DFT results

According to DFT (r2SCAN), CdSe(101̄0) contacted by HfB₂ has an interfacial energy γ of 0.940 J m-2.
At the r²SCAN+rVV10 level, hexagonal YCu₅(101̄0) on hexagonal Mo₂GaC(0001) shows an ideal work of separation (W_sep) of 3.79 J m-2, a shortest interfacial contact distance of 2.36 angstrom and a work function of the film minus that of the substrate of -0.397 eV.